| Formula | Symmetry | System | Method | Result | experiment |
|---|---|---|---|---|---|
| C14H12Co3N2O12 | P-1 | at 300 K | r2SCAN+rVV10 | κ_lat 2.9 W/m-K; lattice thermal conductivity without isotope scattering 2.9 W/m-K; lattice thermal conductivity κL for 100 nm grains 2.4 W/m-K; phonon thermal diffusivity Dph 1.4 mm²/s; CV/V 2.13 MJ/(m³ K); heat-capacity-weighted anharmonic linewidth (% of frequency) 4.7 | - |
| ZnBeSe2 | P-4m2 | at 600 K | r2SCAN | κ_lat 10 W/m-K; lattice thermal conductivity without isotope scattering 10 W/m-K; lattice thermal conductivity κL for 100 nm grains 6.2 W/m-K; phonon thermal diffusivity Dph 5.0 mm²/s; CV/V 2.01 MJ/(m³ K); heat-capacity-weighted anharmonic linewidth (% of frequency) 1.6 | - |
| KAgNpS3 | Cmcm | at 300 K | r2SCAN | lattice thermal conductivity along the a axis 2.7 W/m-K; LTC along the b-axis 0.56 W/m-K; lattice thermal conductivity along the c axis 2.3 W/m-K | - |
| Sr3CaMnO6 | R-3c | at 300 K | r2SCAN+U | κ_lat 6.7 W/m-K; lattice thermal conductivity without isotope scattering 6.7 W/m-K; lattice thermal conductivity κL for 100 nm grains 4.7 W/m-K; phonon thermal diffusivity Dph 2.7 mm²/s; CV/V 2.46 MJ/(m³ K); heat-capacity-weighted anharmonic linewidth (% of frequency) 1.5 | - |
| half-Heusler HfNiSi | - | at 300 K | r2SCAN | κ_lat 29 W/m-K; lattice thermal conductivity without isotope scattering 30 W/m-K; lattice thermal conductivity κL for 100 nm grains 8.8 W/m-K; phonon thermal diffusivity Dph 12 mm²/s; CV/V 2.34 MJ/(m³ K); heat-capacity-weighted anharmonic linewidth (% of frequency) 0.47 | - |
| Be2SnSiAs4 | I-4 | at 600 K | r2SCAN | lattice thermal conductivity along the a axis 16 W/m-K; LTC along the b-axis 16 W/m-K; lattice thermal conductivity along the c axis 13 W/m-K | - |
| Mg2CdO3 | P-3m1 | at 600 K | r2SCAN | lattice thermal conductivity along the a axis 5.6 W/m-K; LTC along the b-axis 5.6 W/m-K; lattice thermal conductivity along the c axis 3.7 W/m-K | - |
| BiTeCl | P63mc | at 300 K | r2SCAN+rVV10 | lattice thermal conductivity along the a axis 3.3 W/m-K; LTC along the b-axis 3.3 W/m-K; lattice thermal conductivity along the c axis 0.81 W/m-K | - |
| YMgScS4 | Imma | at 300 K | r2SCAN | lattice thermal conductivity along the a axis 8.1 W/m-K; LTC along the b-axis 8.9 W/m-K; lattice thermal conductivity along the c axis 8.3 W/m-K | - |
| anticotunnite Cs2S | - | at 300 K | r2SCAN+rVV10 | κ_lat 0.52 W/m-K; lattice thermal conductivity without isotope scattering 0.52 W/m-K; lattice thermal conductivity κL for 100 nm grains 0.46 W/m-K; phonon thermal diffusivity Dph 0.50 mm²/s; CV/V 1.04 MJ/(m³ K); heat-capacity-weighted anharmonic linewidth (% of frequency) 5.5 | - |
| Li4As2O7 | P-1 | at 300 K | r2SCAN | lattice thermal conductivity along the a axis 7.3 W/m-K; LTC along the b-axis 7.0 W/m-K; lattice thermal conductivity along the c axis 6.5 W/m-K | - |
| SrZnPF | P4/nmm | at 300 K | r2SCAN | lattice thermal conductivity along the a axis 6.8 W/m-K; LTC along the b-axis 6.8 W/m-K; lattice thermal conductivity along the c axis 4.5 W/m-K | - |
| ordered Mg0.5Zn0.5F2 | Pnc2 | at 300 K | r2SCAN | lattice thermal conductivity along the a axis 6.4 W/m-K; LTC along the b-axis 5.9 W/m-K; lattice thermal conductivity along the c axis 6.7 W/m-K | - |
| γ-MnO2 | C2/m | at 300 K | r2SCAN+U | κ_lat 59 W/m-K; lattice thermal conductivity without isotope scattering 59 W/m-K; lattice thermal conductivity κL for 100 nm grains 29 W/m-K; phonon thermal diffusivity Dph 20 mm²/s; CV/V 2.93 MJ/(m³ K); heat-capacity-weighted anharmonic linewidth (% of frequency) 0.49 | MnO2 (phase not stated): thermal conductivity 7.234 W/(m K) (298 K) |
| alpha-Ga2O3 | - | at 300 K | r2SCAN | κ_lat 15 W/m-K; lattice thermal conductivity without isotope scattering 15 W/m-K; lattice thermal conductivity κL for 100 nm grains 8.9 W/m-K; phonon thermal diffusivity Dph 4.8 mm²/s; CV/V 3.18 MJ/(m³ K); heat-capacity-weighted anharmonic linewidth (% of frequency) 2.0 | Ga2O3 (β, C2/m): thermal conductivity 21 W/(m K) |
| ordered Mg0.5Hg0.5Se | Cm | at 300 K | r2SCAN+rVV10 | κ_lat 1.3 W/m-K; lattice thermal conductivity without isotope scattering 1.3 W/m-K; lattice thermal conductivity κL for 100 nm grains 1.0 W/m-K; phonon thermal diffusivity Dph 0.81 mm²/s; CV/V 1.58 MJ/(m³ K); heat-capacity-weighted anharmonic linewidth (% of frequency) 5.6 | - |
| Ce2N2Se | P-3m1 | at 600 K | r2SCAN | κ_lat 6.0 W/m-K; lattice thermal conductivity without isotope scattering 6.0 W/m-K; lattice thermal conductivity κL for 100 nm grains 4.4 W/m-K; phonon thermal diffusivity Dph 2.8 mm²/s; CV/V 2.14 MJ/(m³ K); heat-capacity-weighted anharmonic linewidth (% of frequency) 3.1 | - |
| Y2O2(O2) | C2/m | at 600 K | r2SCAN | κ_lat 8.0 W/m-K; lattice thermal conductivity without isotope scattering 8.0 W/m-K; lattice thermal conductivity κL for 100 nm grains 6.1 W/m-K; phonon thermal diffusivity Dph 2.7 mm²/s; CV/V 3.01 MJ/(m³ K); heat-capacity-weighted anharmonic linewidth (% of frequency) 3.0 | - |
| EuZrS3 | Pnma | at 600 K | r2SCAN | κ_lat 1.1 W/m-K; lattice thermal conductivity without isotope scattering 1.1 W/m-K; lattice thermal conductivity κL for 100 nm grains 0.99 W/m-K; phonon thermal diffusivity Dph 0.63 mm²/s; CV/V 1.77 MJ/(m³ K); heat-capacity-weighted anharmonic linewidth (% of frequency) 6.3 | - |
| CoMnSeO6 | C2/c | at 300 K | r2SCAN+U | lattice thermal conductivity along the a axis 22 W/m-K; LTC along the b-axis 24 W/m-K; lattice thermal conductivity along the c axis 11 W/m-K | - |
| GaAl2P3 | Cc | at 300 K | r2SCAN | lattice thermal conductivity along the a axis 38 W/m-K; LTC along the b-axis 35 W/m-K; lattice thermal conductivity along the c axis 40 W/m-K | - |
| MnSnTeO6 | P321 | at 600 K | r2SCAN+U | lattice thermal conductivity along the a axis 4.0 W/m-K; LTC along the b-axis 4.0 W/m-K; lattice thermal conductivity along the c axis 3.6 W/m-K | - |
| NaLi2AsO4 | Pmn21 | at 600 K | r2SCAN | κ_lat 2.9 W/m-K; lattice thermal conductivity without isotope scattering 2.9 W/m-K; lattice thermal conductivity κL for 100 nm grains 2.5 W/m-K; phonon thermal diffusivity Dph 0.88 mm²/s; CV/V 3.31 MJ/(m³ K); heat-capacity-weighted anharmonic linewidth (% of frequency) 5.8 | - |
| double perovskite La2MnTiO6 | - | at 600 K | r2SCAN+U | lattice thermal conductivity along the a axis 2.1 W/m-K; LTC along the b-axis 1.7 W/m-K; lattice thermal conductivity along the c axis 2.2 W/m-K | - |